Computed values

## Fe₂O₁₂Sr₃W₂ (R3), element: Fe
r2SCAN, contact part results
contact hyperfine field at Fe: 29.0 T

## FeLi₂O₃ (C2), element: Fe
r2SCAN, contact part results
contact hyperfine field at Fe: 30.2 T